Calculated properties

| compound | case | theory | remark | shift in adsorption energy vs. the clean surface (positive if weaker) [eV] |
|---|---|---|---|---|
| Ni(iPr-amd)2 adsorbed on Ni/Si-terminated NiSi(111) precovered with 3.9 I per nm² | 1.54 nm² cell, iPr-amd: N,N'-diisopropylacetamidinate | rev-vdW-DF2 | this method missed its lab check on clean surfaces; the clean surface was searched harder than the layer; it binds differently on the clean surface | 2.14 |
| OOH on the (0001) surface of ruthenium precovered with 2.9 CH2CHCH2 species per nm² | 1.02 nm² cell | rev-vdW-DF2 | this method missed its lab check on clean surfaces; an adsorbed state may be short-lived; a bond is so stretched that an adsorbate may be little more than its pieces; includes a transfer of charge that depends on the cell, and is probably overstated | 0.30 |
| HBr on Si-terminated Mo3Si(110) with 7.4 Br atoms per nm² preadsorbed | 1.35 nm² cell | RPBE//rev-vdW-DF2 | the same calculation in rev-vdW-DF2 missed its lab check on clean surfaces; an adsorbed state may be short-lived; it binds differently on the clean surface | -0.03 |
| H2 on Cl-precovered Ir(111) (7.8 Cl/nm²) | 1.03 nm² cell | optB88-vdW//rev-vdW-DF2 | the same calculation in rev-vdW-DF2 missed its lab check on clean surfaces; the search may have missed a lower arrangement of the layer; it binds differently on the clean surface | -0.09 |
| Si2H6 on IrSi(011) (axes b < a < c), Si termination, precovered with 8.9 Cl per nm² | 1.57 nm² cell | rev-vdW-DF2 | this method missed its lab check on clean surfaces; an adsorbed state may be short-lived; it may split as it lands; it binds differently on the clean surface | 0.14 |
| SiH3SiH2SiH2 adsorbed on the Cp-precovered, Co/Si-terminated CoSi(100) surface (1.9 Cp/nm²) | 1.56 nm² cell | rev-vdW-DF2 | this method missed its lab check on clean surfaces; an adsorbate has partly split; an adsorbed state may be short-lived; the clean surface was searched harder than the layer; the clean surface's cell may differ in width | 0.28 |
| COOH adsorbate on Rh(211) precovered with acetylacetonate (acac) at an areal density of 1.7 nm⁻² | 1.78 nm² cell, acac: acetylacetonate | optB88-vdW//rev-vdW-DF2 | the same calculation in rev-vdW-DF2 missed its lab check on clean surfaces; the clean surface's cell may differ in width | -0.32 |
| SiH3N(CH3)2 on Si-terminated TaSi2(10-12) with 7.9 Br atoms per nm² preadsorbed | 1.53 nm² cell | r2SCAN+rVV10//rev-vdW-DF2 | the same calculation in rev-vdW-DF2 missed its lab check on clean surfaces; the surface itself rearranges; an adsorbed state may be short-lived; it may split as it lands; the layer has a lower arrangement that the search missed; may include a further rebuilding of the surface; it binds differently on the clean surface | 1.41 |
| SiH3N(CH3)2 on N(CH3)2-covered C54 TiSi2(111) (Si-terminated, initially 3.7 N(CH3)2/nm²) | 1.36 nm² cell | RPBE//rev-vdW-DF2 | the same calculation in rev-vdW-DF2 missed its lab check on clean surfaces; an adsorbed state may be short-lived; it may split as it lands; it binds differently on the clean surface | 0.28 |
| NO adsorbed on Mo(110) precovered with 2.3 (Cp) per nm² | 1.75 nm² cell | RPBE//rev-vdW-DF2 | the same calculation in rev-vdW-DF2 missed its lab check on clean surfaces; the clean surface's cell may differ in width | 0.09 |
| WF6(ads) on Si-terminated t-WSi2(112) (Cl precoverage = 6.4 nm⁻²) | 1.24 nm² cell | optB88-vdW//rev-vdW-DF2 | the same calculation in rev-vdW-DF2 missed its lab check on clean surfaces; the surface itself rearranges; the layer has a lower arrangement that the search missed; may include a further rebuilding of the surface; it binds differently on the clean surface | 0.70 |
| Al(C2H5)3 on Al-precovered (17.2 nm⁻²), Al-terminated Al3Ta(110) | 1.4 nm² cell | RPBE//rev-vdW-DF2 | the same calculation in rev-vdW-DF2 missed its lab check on clean surfaces; an adsorbed state may be short-lived; it may split as it lands | 0.26 |
| AlH3(N(CH3)3) adsorbed on Al/Sc-terminated Al3Sc(111) precovered with 2.5 acac per nm² | 2.03 nm² cell, acac: acetylacetonate | rev-vdW-DF2 | this method missed its lab check on clean surfaces; it may split as it lands; an adsorbed state may be short-lived; the clean surface's cell may differ in width | 0.58 |
| Ti(CH3)Cl3 adsorbed on Al-terminated Al3Ti(110) precovered with 17.1 Al per nm² | 1.4 nm² cell | rev-vdW-DF2 | this method missed its lab check on clean surfaces; the clean surface was searched harder than the layer; it binds differently on the clean surface | 1.77 |
| SiH3SiHSiH3 adsorbed on Ni-terminated δ-Ni2Si(100) (axes b < a < c) precovered with 5.7 Cl per nm² | 1.05 nm² cell | RPBE//rev-vdW-DF2 | the same calculation in rev-vdW-DF2 missed its lab check on clean surfaces; a bond is so stretched that an adsorbate may be little more than its pieces; an adsorbed state may be short-lived | 2.47 |